Calculated properties

With r²SCAN+D3(BJ)-ATM, we obtain for MgB2Se2S2 (Cm, No. 8) (remark: doubtful: it includes the strain energy of another functional's geometry) a ΔH_mix relative to MgB2S4 (I4/m) and MgB2Se4 (I4/m) of 6.927 meV/atom. With HSEsol, we obtain for TiNbMoCu (F-43m) (-0.5% biaxial strain in the (001) plane) a theoretical E_gap of 0.00 eV.